DFT results

Calculations on interstitial H near the interface of amorphous Al2O3 on ZnO(11-20) (2.7 Å into the amorphous Al2O3 from interface 1, bonded to 1 O at charge +1, bonded to 2 Al at charge -1) with DFT-HSE06 (remark: one site in one model; a metastable level; not converged with the cell's size; this method missed its lab check; includes rebonding) yield a vertical CTL from q = 0 to q = -1 with respect to the ZnO VBM of 3.07 eV, an ionic relaxation energy in charge state -1 after a vertical transition from charge state 0 of 1.86 eV and a mass-weighted distortion ΔQ (0/-1) of 5.5 amu^½ Å.